First-principles data

crystal & case & method & remark & ¹⁷O quadrupolar coupling constant C_Q [MHz] & quadrupole asymmetry parameter η \\
\hline
low-density amorphous InGaZnO$_4$ (4.75 g/cm³) & O atom (neighbours Zn at 2.03 Å (which has 5 O), In at 2.04 Å (4 O), In at 2.13 Å (5 O); 2.52 Å from the defect) at an O vacancy (charge +2; the missing O was bonded to 3 In; nearest metals In at 2.2 Å, In at 2.3 Å, In at 2.6 Å, Ga at 3.3 Å and Zn at 3.7 Å) & HSE06 on r²SCAN geometries & such values missed their lab check; a learned potential made the glass; includes a lasting rearrangement of the glass & 6.82 & 0.38 \\